r2SCAN predicts that La2Pd3Si5 (space group Ibam) has a DOS(E_F) of 0.26 per eV per atom. r2SCAN gives La3Ru2Au (space group P4/mmm) a 5d orbital population per Au atom (occupied states) of 9.6 and an occupied Au 5d band centre relative to E_F of -4.87 eV. r2SCAN gives PdAgAu (space group C2) a 4d orbital population per Pd atom (occupied states) of 9.5, an occupied Pd 4d band centre relative to E_F of -2.15 eV, a 4d orbital population per Ag atom (occupied states) of 9.9, an occupied Ag 4d band centre relative to E_F of -4.50 eV, a 5d orbital population per Au atom (occupied states) of 9.8 and an occupied Au 5d band centre relative to E_F of -4.18 eV. r2SCAN gives ZrMo3B2C2 (space group Amm2) an unscreened Drude plasma frequency ħω_p of 4.38 eV, a minimum unscreened plasma energy over polarizations of 2.41 eV, a first (lowest) plasmon energy of 23.46 eV, a solar-weighted absorptance of an optically thick sample of 42 %, a visible transmittance T_vis at a film thickness of 10 nm of 21 % and a width of the hyperbolic frequency range of 0.00 eV. r2SCAN+U+rVV10 predicts that TlScVCl6 (space group P-31c) has an energy above the ground-state hull of 23 meV atom⁻¹, a D_calc of 3.39 g/cm^3 and a formation enthalpy with spin-orbit coupling of -1.850 eV/atom. r2SCAN predicts that Cs2KCmF6 (space group P-1) has a 5p orbital population per Cs atom (occupied states) of 5.9, a Cs 5p-band center vs. VBM (occupied states) of -7.23 eV, a 3p orbital population per K atom (occupied states) of 6.0, a K 3p-band center vs. VBM (occupied states) of -11.52 eV, a Cm 6d orbital occupancy per atom of 1.0 and an occupied Cm 6d band center relative to the VBM of -3.80 eV. r2SCAN gives CsBiSiO4 (space group P2_1/m) a m_h* (∥ b) of 2.7 m0, a valence-band hole effective mass at an angle of 2° to a of 3.3 m0 and a m_h* (2° from c*) of 41 m0. r2SCAN gives Ca5Rh2Ag (space group I4/mcm) a rhodium electric field gradient (V_zz) of -3.18 ×10²¹ V/m², an EFG asymmetry parameter η at the Rh site of 0.18, a silver electric field gradient (V_zz) of 1.25 ×10²¹ V/m² and an EFG asymmetry parameter η at the Ag site of 0.00. r2SCAN predicts that LaAuIn5 (space group P4/mmm) has a real permittivity ε′ at 633 nm of -16 and an absorptive part ε_2 of the complex permittivity for 633 nm light of 24. r2SCAN predicts that Fe4Ni2GeSi (space group P-4m2) has a 3d orbital population per Fe atom (occupied states) of 6.8, an occupied Fe 3d band centre relative to E_F of -2.86 eV, a 3d orbital population per Ni atom (occupied states) of 8.9, an occupied Ni 3d band centre relative to E_F of -2.81 eV, a 4s orbital population per Ge atom (occupied states) of 1.4 and an occupied Ge 4s band centre relative to E_F of -10.40 eV. r2SCAN predicts that LaSbO4 (lanthanum orthoantimonate) (space group P2_1/c) has a mean Bader atomic volume of lanthanum of 18.3 Å³, a mean Bader atomic volume of antimony of 9.1 Å³ and a mean Bader atomic volume of oxygen of 13.8 Å³. r2SCAN gives Ba2ZnS2F2 (space group P-4m2) a modulus of rigidity of 30.7 GPa, a Young's modulus of elasticity of 78.4 GPa, a Poisson's ratio ν of 0.28, a D_calc of 4.84 g/cm^3, a bulk modulus under hydrostatic loading of 58.5 GPa and an A_U of 0.50. r2SCAN+U predicts that CaFe4(PO4)4 (space group P1) has an elastic stiffness constant C44 of 15.7 GPa, an elastic stiffness constant C55 of 19.0 GPa, an elastic stiffness constant C66 of 5.0 GPa, an elastic stiffness constant C14 of -3.9 GPa, an elastic stiffness constant C15 of -0.5 GPa and an elastic stiffness constant C16 of 4.5 GPa. r2SCAN gives TiW4 (space group C2/m) an elastic stiffness constant C46 of -12.1 GPa. r2SCAN gives La4Cu3Si (space group Pmm2) a 5d orbital population per La atom (occupied states) of 2.3, an occupied La 5d band centre relative to E_F of -1.61 eV, a 4f orbital population per La atom (occupied states) of 0.1, an occupied La 4f band centre relative to E_F of -1.34 eV, a 3d orbital population per Cu atom (occupied states) of 9.7 and an occupied Cu 3d band centre relative to E_F of -3.23 eV. r2SCAN gives CaCN2 (space group Pnma) an energy above the ground-state hull of 9 meV atom⁻¹, an atomisation energy per atom of 5.83 eV/atom and a D_calc of 2.37 g/cm^3. When CaCN2 (trigonal, R-3m) is measured, the density is 2.29 g/cm³ (293 K). r2SCAN predicts that Ba5InSi2 (space group I4/mcm) has a volume of 40.8 Å^3/atom. r2SCAN predicts that BaPdAgSn2 (space group P4/nmm) has a colour parameter L* of 82, a CIELAB a* of -4, a CIELAB b* of 24 and a CIELAB chroma of 24. r2SCAN+rVV10 gives CaGeSe2 (space group P2_1/m) a volume of 24.6 Å^3/atom. r2SCAN+U shifted to the HSE06 gap gives BaMnTeO6 (space group P312) an ordinary index n_o at 589 nm (E ⊥ c) of 2.07 and a real part of the refractive index for E ∥ c at 589 nm of 1.94. r2SCAN+U predicts that Li2CrTc3O8 (space group R3m) has a 3d orbital population per Cr atom (occupied states) of 4.1, a Cr 3d-band center vs. VBM (occupied states) of -3.67 eV, a 4d orbital population per Tc atom (occupied states) of 5.0, a Tc 4d-band center vs. VBM (occupied states) of -4.60 eV, a 2p orbital population per O atom (occupied states) of 4.9 and an O 2p-band center vs. VBM (occupied states) of -5.53 eV. r2SCAN gives ZnPu2F8 (space group C2/m) a hole effective mass m_h* at 2° from [001] of 35 m0. r2SCAN predicts that BaRhAl4 (space group Pmma) has a position of the reflectivity dip of 610 nm and a reflectance at the dip of 47 %. r2SCAN predicts that ScAgAu3 (space group Cm) has a density of states at the Fermi level with spin-orbit coupling of 0.29 per eV per atom.